DFT results

1. thermal ALD of Ni2Si on Ni-terminated δ-Ni2Si(100) (axes b < a < c) from Ni(CH2CHCH2)Cp, then SiH4, doses: 10 Pa for 2 s then 100 Pa for 10 s, with 5 s purges: a mean-field microkinetic model on optB88-vdW//rev-vdW-DF2 (worse than guessing on published processes) (remark: this model missed its lab check; growth from the precursor alone may be false; the precursor already loosens a ligand as it lands; the model has no sink for the precursor's carbon, so any that stays limits growth; saturation is unsure, as dense layers rebuild the surface; self-limited growth, off the film's composition, with solid C favoured) net GPC (Ni, 100 °C) 0.26 atoms/nm², net GPC (Si, 100 °C) 0.51 atoms/nm²
2. thermal ALD of NiSi2 on Si-terminated NiSi2(111) from NiCp2, then SiHCl3, then H2, doses: 10 Pa for 2 s then 100 Pa for 10 s then 100 Pa for 10 s, with 5 s purges: a mean-field microkinetic model on RPBE//rev-vdW-DF2 (worse than guessing on published processes) (remark: this model missed its lab check; growth from the precursor alone may be false; the model has no sink for the precursor's carbon, so any that stays limits growth; saturation is unsure, as dense layers rebuild the surface; no growth of NiSi2; that may be false, as this functional puts deposition too far uphill) net GPC (Ni, 100 °C) 0.00 atoms/nm², net GPC (Si, 100 °C) 0.00 atoms/nm², net GPC (Ni, 200 °C) 0.00 atoms/nm², net GPC (Si, 200 °C) 0.00 atoms/nm², net GPC (Ni, 300 °C) 0.00 atoms/nm², net GPC (Si, 300 °C) 0.00 atoms/nm²
3. thermal atomic layer deposition of NiSi on the Ni/Si-terminated NiSi(111) surface with sequential pulses of cyclopentadienylnickel nitrosyl and SiH2Cl2, doses: 10 Pa for 2 s then 100 Pa for 10 s, with 5 s purges: a mean-field microkinetic model on r²SCAN+rVV10//rev-vdW-DF2 (worse than guessing on published processes) (remark: this model missed its lab check; the model has no sink for the precursor's carbon, so any that stays limits growth; some by-products' volatility is assumed; saturation is unsure, as dense layers rebuild the surface; no growth of NiSi, with solid Si3N4 favoured; that may be false, as this functional puts deposition too far uphill) net GPC (Ni, 100 °C) 0.00 atoms/nm², net GPC (Si, 100 °C) 0.00 atoms/nm²